Computed values

## BaPdAuGe2 [No. 129]
r²SCAN results
bare intraband plasma frequency ħω_p: 4.69 eV
minimum unscreened plasma energy over polarizations: 3.01 eV
ħω of the lowest plasmon: 12.00 eV
plasmonic quality factor −ε1/ε2 at 633 nm: 0.54
αs (opaque sample): 38 %
T_lum (film thickness 10 nm): 36 %

## Fe4Ni3Si [Immm]
r²SCAN results
nearest-neighbour Ni–Si distance: 2.41 angstrom
nearest-neighbour spacing d(Fe–Fe): 2.48 angstrom
nearest-neighbour Fe–Ni distance: 2.48 angstrom

## Sr2AgGa4Ge3 [No. 115]
r²SCAN results
EFG tensor eigenvalue Vzz for Sr: -1.28 ×10²¹ V/m²
electric field gradient asymmetry η at the strontium nucleus: 0.85
size of the Sr NMR quadrupolar coupling CQ: 9.43 MHz
highest NQR transition frequency for Sr: 1.48 MHz
EFG tensor eigenvalue Vzz for Ag: -6.55 ×10²¹ V/m²
electric field gradient asymmetry η at the silver nucleus: 0.00

## K2AmF7 [No. 15]
r²SCAN results
nearest-neighbour Am–F distance: 2.13 angstrom
nearest-neighbour K–F distance: 2.65 angstrom

## Ti2S [No. 62]
r²SCAN results
reflectivity (450 nm): 54 %
reflectivity (550 nm): 56 %
reflectivity (633 nm): 58 %
reflectivity (650 nm): 59 %

## Hf4ZnP [No. 97]
r²SCAN results
mean Bader effective charge QB of Hf: 0.77 e
mean Bader effective charge QB of Zn: -1.25 e
mean Bader effective charge QB of P: -1.83 e

## Ba2NiCu3Si2 [No. 156]
r²SCAN results
partial DOS of Ba 5d states at EF per eV and Ba atom: 0.56
partial DOS of Ni 3d states at EF per eV and Ni atom: 0.65
partial DOS of Cu 3d states at EF per eV and Cu atom: 0.077
partial DOS of Si 3p states at EF per eV and Si atom: 0.32

## Rb2AgCrSe4 [No. 70]
r2SCAN+rVV10 results
ρλ along the worst axis: 848 ×10⁻¹⁶ Ω m²
spin polarisation of the current: 100 %

## YAs3S6 [No. 11]
r2SCAN+rVV10 shifted to the HSE06 gap results
long-wavelength refractive index: 3.08
ε∞: 9.46
refractive index at a wavelength of 589 nm: 3.67
double refraction at long wavelengths: 0.476
birefringence Δn at 589 nm: 1.009
energy at which direct absorption first reaches 1 per micrometre: 1.83 eV

## Au3Sb [No. 63]
r²SCAN results
plasma energy: 5.55 eV
vF,rms: 8.95 ×10⁵ m/s
ρ0 × λ: 14.9 ×10⁻¹⁶ Ω m²
smallest principal plasma frequency: 5.13 eV
maximum plasma frequency: 6.04 eV
ρλ product along the best axis: 12.8 ×10⁻¹⁶ Ω m²

## MgCoZn2 [No. 139]
r²SCAN results
plasma energy: 4.90 eV
vF,rms: 7.08 ×10⁵ m/s
ρ0 × λ: 19.3 ×10⁻¹⁶ Ω m²
smallest principal plasma frequency: 3.72 eV
maximum plasma frequency: 5.39 eV
ρλ product along the best axis: 17.2 ×10⁻¹⁶ Ω m²

## La5Pd5Zn2 [No. 12]
r²SCAN results
La 5d orbital occupancy per atom: 2.2
mean energy of the filled lanthanum 5d states measured from the Fermi level: -2.12 eV
La 4f orbital occupancy per atom: 0.2
mean energy of the filled lanthanum 4f states measured from the Fermi level: -2.09 eV
Pd 4d orbital occupancy per atom: 9.3
mean energy of the filled palladium 4d states measured from the Fermi level: -3.31 eV

## TiTa3Ga2C2 [No. 156]
r²SCAN results
CIELAB lightness L*: 74
redness (a*): 3
b* coordinate in CIELAB colour space: -1
chroma C*: 3

## CdAl2SeS3 [No. 1]
r²SCAN results
formation energy per atom: -1.11 eV atom⁻¹

## SrPt2InGe [P4/nmm]
r²SCAN results
EFG tensor eigenvalue Vzz for Sr: 2.55 ×10²¹ V/m²
electric field gradient asymmetry η at the strontium nucleus: 0.00
size of the Sr NMR quadrupolar coupling CQ: 18.8 MHz
highest NQR transition frequency for Sr: 3.14 MHz
EFG tensor eigenvalue Vzz for In: -5.17 ×10²¹ V/m²
electric field gradient asymmetry η at the indium nucleus: 0.00

## CrNiRhPt [No. 47]
r²SCAN results
Pt 5d orbital occupancy per atom: 8.9
mean energy of the filled platinum 5d states measured from the Fermi level: -4.03 eV